Computed values

Calculations on a Zn atom (bonded to 4 O; 3.06 Å from the defect) at interstitial H (charge -1; as a hydroxyl; nearest metals Zn at 2.4 Å, Ga at 2.4 Å, In at 2.6 Å, In at 2.8 Å and Zn at 3.0 Å) in amorphous In-Ga-Zn oxide (In:Ga:Zn = 2:1:3) with HSE06 on r²SCAN geometries (remark: such values missed their lab check; a learned potential made the glass; metals trap two of the electrons, and in HSE06 such forms are almost never as stable as charge +1) yield a C_Q(⁶⁷Zn) of -17.1 MHz.

With HSE06 on r²SCAN geometries, we obtain for a Zn atom (bonded to 4 O; 1.65 Å from the defect) at an O vacancy (charge +2; the missing O was bonded to 1 Ga and 2 Zn; nearest metals Zn at 1.7 Å, Ga at 2.6 Å, Zn at 3.1 Å, Zn at 3.2 Å and Ga at 3.3 Å) in amorphous Ga-Zn oxide (Ga:Zn = 1:2) (remark: such values missed their lab check; a learned potential made the glass) a C_Q(⁶⁷Zn) of -30.4 MHz.

Calculations on a Zn atom (bonded to 4 O; 2.81 Å from the defect) at an O vacancy holding one H (charge +1; as H on metal; the missing O was bonded to 1 Ga and 3 Zn; nearest metals Zn at 1.9 Å, Ga at 2.0 Å, Zn at 2.0 Å, Zn at 2.4 Å and Zn at 3.1 Å) in a-Ga-Zn-O (cation ratio Ga:Zn = 1:5) with HSE06 on r²SCAN geometries (remark: such values missed their lab check; a learned potential made the glass) yield a C_Q(⁶⁷Zn) of 17.3 MHz.

Calculations on a Zn atom (bonded to 4 O at 1.93 to 2.00 Å) in amorphous indium gallium zinc oxide with an atomic ratio of In:Ga:Zn = 1:3:6 (non-defective cell, melt-quench realization 8) with r²SCAN with semicore states (remark: such values missed their lab check; a learned potential made the glass) yield a C_Q(⁶⁷Zn) of 13.1 MHz.

Calculations on a Zn atom (bonded to 4 O; 2.75 Å from the defect) at an O vacancy holding two H (charge 0; as two H on metals; the missing O was bonded to 1 In and 3 Zn; nearest metals Zn at 1.8 Å, In at 1.8 Å, Zn at 2.2 Å, Zn at 2.7 Å and In at 3.2 Å) in a-In-Zn-O (cation ratio In:Zn = 1:2) with r²SCAN (remark: such values missed their lab check; a learned potential made the glass) yield a C_Q(⁶⁷Zn) of 24.8 MHz and an EFG tensor asymmetry of 0.60.

With LAK on r²SCAN geometries, we obtain for a Zn atom (bonded to 4 O at 1.88 to 2.12 Å) in amorphous Ga-Zn oxide (Ga:Zn = 1:1) (defect-free, quenched sample 8) (remark: such values missed their lab check; a learned potential made the glass) a C_Q(⁶⁷Zn) of -26.0 MHz.

Calculations on a Zn atom (neighbours O at 1.95, 1.95, 2.01 and 2.04 Å; nearest metal Zn at 2.78 Å; 2.17 Å from the defect) at interstitial H (charge +1; as a hydroxyl; nearest metals Zn at 2.2 Å, Zn at 2.3 Å, Zn at 2.5 Å, Zn at 2.7 Å and Zn at 2.7 Å) in a-In-Zn-O (cation ratio In:Zn = 1:3) with HSE06 on r²SCAN geometries (remark: such values missed their lab check; a learned potential made the glass; the sign means little, as η is near 1) yield a C_Q(⁶⁷Zn) of 10.8 MHz and an EFG tensor asymmetry of 0.97.

Calculations on a Zn atom (bonded to 4 O; 3.25 Å from the defect) at interstitial H (charge -1; as H on metal; nearest metals Zn at 1.6 Å, Zn at 1.7 Å, Zn at 2.9 Å, Zn at 3.2 Å and Zn at 3.2 Å) in a-In-Zn-O (cation ratio In:Zn = 1:5) with r²SCAN (remark: such values missed their lab check; a learned potential made the glass; usually not the lowest form at this charge; includes a lasting rearrangement of the glass) yield a C_Q(⁶⁷Zn) of 27.1 MHz and an EFG tensor asymmetry of 0.75.